First-principles data

| Compound | Space group | Case | Functional | Remark | Result | measured |
|---|---|---|---|---|---|---|
| CsGaOSe | Pmm2 | - | RPBE | - | density of states within about 0.2 eV of the Fermi energy 0.177 states/eV per atom; mean Fermi velocity ⟨vF⟩ 3.311 10⁵ m/s | - |
| W3ZrSe4Te4 | P3m1 | - | HSE06 | - | calculated energy band gap 0.00 eV | - |
| ordered Sn0.25Si0.25Ge0.5 | P-4m2 | - | PBE0 | - | calculated smallest direct gap 1.098 eV | - |
| MnSe | P63/mmc | -0.5% uniaxial deformation along [0001] | r2SCAN | - | total magnetic moment per atom 0.00 μB per atom | - |
| Mg4Se3Te | P3m1 | - | SevenNet-0+D3(BJ) (machine-learned potential) | - | heat of formation -1.12 eV/atom | - |
| ordered Ge1.5Si1.5N4 | Cc | (100) plane strained biaxially by -1% | PBE | - | lattice parameter along the a axis 8.134 Å; lattice parameter b 13.79 Å; c-axis length 5.767 Å; density 4.253 g cm⁻³; mean nearest-neighbour (NN) spacing 1.760 Å; minimum first-shell distance around N 1.723 Å | - |
| MgCd2Zn3O6 | Cm | at p = 10 GPa | r2SCAN | - | calculated energy band gap 1.00 eV | - |
| Y2O2Te | I4/mmm | (001)-plane biaxial strain: +2%, cell clamped out of plane | PBEsol | - | average electron effective mass 1.70 mₑ | - |
| SnPtCo2O4 | C2/m | - | PET-OMAD-S (machine-learned potential) | - | lowest optical phonon frequency at Γ (imaginary shown as negative) 73.40 cm⁻¹ | - |
| InBi | Pmmn | - | WC | doubtful | mean Fermi velocity ⟨vF⟩ 9.915 10⁵ m/s | - |
| MoSSe | P-6m2 | (0001) plane strained biaxially by -1.6% | PBE+D3(BJ) | doubtful | average high-frequency dielectric constant 13.79 | - |
| ordered Sc0.5In0.5N | P4/mmm | - | r2SCAN | - | average electron effective mass 0.13 mₑ | - |
| ordered TiPtGe0.5Si0.5 | Pmn21 | +1% uniaxial deformation along [010] | PBEsol | - | elastic strain energy 0.830 meV per atom; uniaxial tensile stress (negative in compression) 1.901 GPa | - |
| FeCo2F9 | P1 | - | PBE+U | - | total magnetic moment per atom 0.00 μB per atom | - |
| Ni3Sb | P63/mmc | (0001) plane strained biaxially by +1.5% | PET-OMAD-S (machine-learned potential) | - | lowest optical phonon frequency at Γ (imaginary shown as negative) 97.48 cm⁻¹ | - |
| W6AlSiC4 | P-6m2 | - | r2SCAN+rVV10 | - | density of states within about 0.4 eV of the Fermi energy 0.582 states/eV per atom | - |
| B20 MnSi | P213 | +1.2% uniaxial deformation along [110] | LDA | - | total magnetic moment per atom 0.49 μB per atom | unstrained MnSi (P213): saturation moment per atom = 0.2 μB (magnetization measurement) |
| GaAl4P5 | R3m | - | PBEsol | - | harmonic average of the effective mass of holes over crystal directions 0.315 mₑ | - |
| wurtzite BeTe | P63mc | - | PBE+D2 | - | K0 67 GPa | BeTe (F-43m): bulk modulus = 66.8 GPa |
| Zr2GeSiO8 | I-4 | +1.6% uniaxial strain along [100], other dimensions held | HSE06@PBE | - | calculated smallest direct gap 6.062 eV | - |
| Pt3GeSi | Cmcm | - | PBE | - | density of states within about 0.2 eV of the Fermi energy 0.354 states/eV per atom | - |
| TiSn4S10 | P-3m1 | - | MACE-MPA-0+D3(BJ) (machine-learned potential) | - | lowest optical phonon frequency at Γ (imaginary shown as negative) 18.20 cm⁻¹ | - |
| Eu2OI2 | Ibam | - | PBE+U | - | heat of formation -2.42 eV/atom | - |
| Rb6BiAs | P4/mmm | - | LDA | - | volume per atom 37.1 Å^3/atom | - |